First-principles data

Q: What does PBEsol on HSE06 geometries give for B on Si's site next to O on C's site in 4H-SiC (space group P63mc) (4H polytype, charge 0, spin 1/2, on the hexagonal site of C and the quasi-cubic site of Si, about Cs symmetry, nucleus: C with 4 Si at 1.88 to 1.90 Å, 4.4 Å from the atom with the most spin, mean of 2 alike)?
A: The isotropic HFCC for ¹³C is 21.8 MHz, the dipolar ¹³C hyperfine coupling constant T (A∥ = a_iso + 2T) is 0.70 MHz and the spin density integrated over the atom's Voronoi cell is 0.010 electrons.

Task: estimate the HSE06 result for Al on C's site in C (space group Fd-3m) (charge +1, spin 1, about C3v symmetry, nucleus: C with 3 C at 1.51 Å and 1 Al at 1.76 Å, 2.93 Å from the atom with the most spin) (remark: probably depends on the cell's size).
Answer: isotropic HFCC for ¹³C -2.92 MHz, dipolar ¹³C hyperfine coupling constant T (A∥ = a_iso + 2T) -0.30 MHz, spin density integrated over the atom's Voronoi cell 0.006 electrons, integrated s spin density inside the atomic PAW sphere -0.001 electrons and net p-electron spin within the atom's projector augmented-wave sphere 0.005 electrons